According to BLYP, a neutral V-on-Ta antisite in TaVAl in Imma (36-atom cell) has a density of states within about 0.4 eV of the Fermi level of 0.867 states/eV per atom.
At the hybrid DFT (HSE06) level, SrCaNb$_{2}$O$_{6}$(100) surface in I$\bar{4}$2m (11.2 Å thick layer) shows a work function of 2.42 eV.